| Crystal | Symmetry | Case | Functional | Result |
|---|---|---|---|---|
| SnSeTe | - | sheet | MACE-MPA-0 (machine-learned potential) | minimum optical phonon frequency ω_min at the Γ point (imaginary modes negative) 93.99 cm⁻¹ |
| YIn2GaAs4 | No. 25 | - | MACE-MPA-0 (machine-learned potential) | minimum optical phonon frequency ω_min at the Γ point (imaginary modes negative) -67.05 cm⁻¹ |
| B3 AlSb | - | uniaxial strain ε = +0.8% along [110] | PET-MAD-S 1.6 (machine-learned potential) | minimum optical phonon frequency ω_min at the Γ point (imaginary modes negative) 302.5 cm⁻¹ |
| Sr6CN2Se | No. 123 | - | PET-OMAD-S (machine-learned potential) | minimum optical phonon frequency ω_min at the Γ point (imaginary modes negative) -159.5 cm⁻¹ |
| TiWIrCu | P4mm | - | PET-OMat-S (machine-learned potential) | minimum optical phonon frequency ω_min at the Γ point (imaginary modes negative) 113.8 cm⁻¹ |
| AgCuPdSb | No. 216 | - | DFT (PBEsol) | minimum optical phonon frequency ω_min at the Γ point (imaginary modes negative) 104.5 cm⁻¹ |
| HgZn2S3 | P63mc | - | Stillinger-Weber (force field) | minimum optical phonon frequency ω_min at the Γ point (imaginary modes negative) 29.16 cm⁻¹ |
| MoN | No. 194 | fixed NbN cell | MACE-MPA-0 (machine-learned potential) | minimum optical phonon frequency ω_min at the Γ point (imaginary modes negative) -43.92 cm⁻¹ |
| Mg2CdZnO4 | No. 8 | - | MACE-MPA-0 (machine-learned potential) | minimum optical phonon frequency ω_min at the Γ point (imaginary modes negative) 69.32 cm⁻¹ |
| InGaSSe | - | isolated sheet, biaxial in-plane strain ε = +3% | DFT-LDA | minimum optical phonon frequency ω_min at the Γ point (imaginary modes negative) 51.73 cm⁻¹ |
| InGaS2 | I222 | - | PET-MAD-S 1.6 (machine-learned potential) | minimum optical phonon frequency ω_min at the Γ point (imaginary modes negative) -54.29 cm⁻¹ |
| 2H-WSSe | P63mc | -1% biaxial strain in the (0001) plane | rev-vdW-DF2 | minimum optical phonon frequency ω_min at the Γ point (imaginary modes negative) 25.20 cm⁻¹ |
| Zr3GeO8 | No. 10 | - | rigid-ion Morse (force field) | minimum optical phonon frequency ω_min at the Γ point (imaginary modes negative) -26.78 cm⁻¹ |
| Al4P2AsSb | No. 25 | +1.5% uniaxial deformation along [100], cell otherwise fixed | DFT (PBE) | minimum optical phonon frequency ω_min at the Γ point (imaginary modes negative) 72.74 cm⁻¹ |
| GaAl2As3 | No. 44 | - | GFN1-xTB (tight binding) | minimum optical phonon frequency ω_min at the Γ point (imaginary modes negative) 61.33 cm⁻¹ |
| WMoS4 | No. 187 | under biaxial strain of +0.5% in the (0001) plane | PBE+D3(BJ) | minimum optical phonon frequency ω_min at the Γ point (imaginary modes negative) 32.30 cm⁻¹; average high-frequency dielectric constant 12.25; orientationally averaged refractive index in the long-wavelength limit 3.500 |